Calculated properties

Crystal; Symmetry; System; Method; Remark; Result
(010) orthorhombic Ti4Fe2As3 surface; Amm2; 11.1 Å film; PBEsol; -; "electronic DOS in a window of about ±0.2 eV centered on the Fermi energy 0.901 states/eV per atom; spin polarisation in the vicinity of the Fermi level -22.73 %; highest spin moment of any atom 2.342 μ_B"
(100) tetragonal SrPtGa3 surface; I4mm; 13.1 Å film; MS0; doubtful; electronic DOS in a window of about ±0.2 eV centered on the Fermi energy 0.435 states/eV per atom
Ni2AuSn4; R-3m; -; LDA; -; electronic DOS in a window of about ±0.2 eV centered on the Fermi energy 0.386 states/eV per atom
ZrRhGa; P-62m; (10-10) surface, 12.5 Å film; r2SCAN; -; electronic DOS in a window of about ±0.2 eV centered on the Fermi energy 0.593 states/eV per atom
tetragonal NdRh2B2C; I4/mmm; -; PBEsol+U; -; "electronic DOS in a window of about ±0.2 eV centered on the Fermi energy 1.063 states/eV per atom; spin polarisation in the vicinity of the Fermi level 62.64 %; highest spin moment of any atom 3.078 μ_B"
9R Cu; -; -; LDA; -; "electronic DOS in a window of about ±0.2 eV centered on the Fermi energy 0.307 states/eV per atom; average Fermi velocity 10.03 10⁵ m/s"
tetragonal Zr4NbN4; I4/m; -; r2SCAN+D3(BJ)+SOC; -; electronic DOS in a window of about ±0.2 eV centered on the Fermi energy 0.315 states/eV per atom
(100) tetragonal WPt2Ni surface; I4/mmm; 9.5 Å film; MGGAC; -; electronic DOS in a window of about ±0.2 eV centered on the Fermi energy 0.671 states/eV per atom
IrB; -; (11-20)-oriented film, about 14 Å thick, with Rh for the outermost Ir; vdW-DF2; -; electronic DOS in a window of about ±0.2 eV centered on the Fermi energy 0.474 states/eV per atom
(11-20) trigonal Pd2In3 surface; P-3m1; 6.8 Å film; HSE06; doubtful; electronic DOS in a window of about ±0.2 eV centered on the Fermi energy 0.262 states/eV per atom
(110) monoclinic Pt2AgB surface; P2_1/m; 12.5 Å film; AM05; -; electronic DOS in a window of about ±0.2 eV centered on the Fermi energy 0.305 states/eV per atom
(100) tetragonal TaRuO4 surface; I4_1md; 10.2 Å film; r2SCAN+rVV10; -; "electronic DOS in a window of about ±0.2 eV centered on the Fermi energy 0.199 states/eV per atom; spin polarisation in the vicinity of the Fermi level -99.65 %; highest spin moment of any atom 1.089 μ_B"
(10-10) hexagonal YAgAl surface; P-62m; 12.4 Å film; r2SCAN; -; electronic DOS in a window of about ±0.2 eV centered on the Fermi energy 0.669 states/eV per atom
(110) tetragonal MgZr2Mo surface; P4/mmm; 4.8 Å film; HSE06; -; electronic DOS in a window of about ±0.2 eV centered on the Fermi energy 0.789 states/eV per atom
Au7Ag2In2; C2/m; (110) surface, 6.2 Å film; HSE06; doubtful: the cells may differ in a second way, such as a distortion that only some of them made, so their differences needn't come from the stated change; electronic DOS in a window of about ±0.2 eV centered on the Fermi energy 0.289 states/eV per atom
(100) tetragonal NiZrP2 surface; P4/nmm; 5.4 Å film; PBEsol; -; electronic DOS in a window of about ±0.2 eV centered on the Fermi energy 0.656 states/eV per atom
TaNb2C2; R-3m; -; r2SCAN; -; electronic DOS in a window of about ±0.2 eV centered on the Fermi energy 0.341 states/eV per atom
RuIr; Pmma; (001) surface, 4.7 Å film; HISS; doubtful; electronic DOS in a window of about ±0.2 eV centered on the Fermi energy 0.673 states/eV per atom
Mn2Pt6Ni; Fmmm; -; LDA; not the ground state; "electronic DOS in a window of about ±0.2 eV centered on the Fermi energy 0.972 states/eV per atom; spin polarisation in the vicinity of the Fermi level 44.56 %; highest spin moment of any atom 3.137 μ_B"
(100) orthorhombic Co5Cu2 surface; Immm; 6.2 Å film; BEEF-vdW; -; "electronic DOS in a window of about ±0.2 eV centered on the Fermi energy 1.067 states/eV per atom; highest spin moment of any atom 1.875 μ_B"
(001) orthorhombic Nb8Fe surface; Fmmm; 13.6 Å film; r2SCAN+rVV10; -; electronic DOS in a window of about ±0.2 eV centered on the Fermi energy 1.060 states/eV per atom
(110) tetragonal CaLa5 surface; P4/mmm; 7.7 Å film; HSEsol; doubtful; electronic DOS in a window of about ±0.2 eV centered on the Fermi energy 1.195 states/eV per atom
(11-20) trigonal Hf2NiCu3Ga2 surface; P3m1; 10.3 Å film; r2SCAN; -; electronic DOS in a window of about ±0.2 eV centered on the Fermi energy 0.572 states/eV per atom
cubic LiNi2Si; Fm-3m; -; r2SCAN+rVV10; -; "electronic DOS in a window of about ±0.2 eV centered on the Fermi energy 0.566 states/eV per atom; average Fermi velocity 5.162 10⁵ m/s"
(100) monoclinic Li2HgHF6 surface; C2/m; 8.4 Å film; r2SCAN; -; electronic DOS in a window of about ±0.2 eV centered on the Fermi energy 0.366 states/eV per atom
TiNbSi4; C2/m; (100) surface, 13.6 Å film; r2SCAN+SOC; -; electronic DOS in a window of about ±0.2 eV centered on the Fermi energy 0.546 states/eV per atom
tetragonal TiTa4W5; P4/mmm; -; SG4; -; electronic DOS in a window of about ±0.2 eV centered on the Fermi energy 0.922 states/eV per atom
(110) cubic TiV2Ru surface; F-43m; 10.6 Å film; r2SCAN+SOC; -; electronic DOS in a window of about ±0.2 eV centered on the Fermi energy 1.140 states/eV per atom
Sn4SbAs2; I-42m; (101) surface, 5.2 Å film; HSE06; -; electronic DOS in a window of about ±0.2 eV centered on the Fermi energy 0.387 states/eV per atom
(001) monoclinic Ti5O2 surface; C2/c; 8.0 Å film; r2SCAN; -; electronic DOS in a window of about ±0.2 eV centered on the Fermi energy 0.803 states/eV per atom
(311) fluorite-type PtSn2 surface; -; 9.7 Å film; r2SCAN; -; electronic DOS in a window of about ±0.2 eV centered on the Fermi energy 0.401 states/eV per atom
(100) tetragonal Mg3Si2 surface; P4_32_12; 7.8 Å film; MS-PBEl; -; electronic DOS in a window of about ±0.2 eV centered on the Fermi energy 0.168 states/eV per atom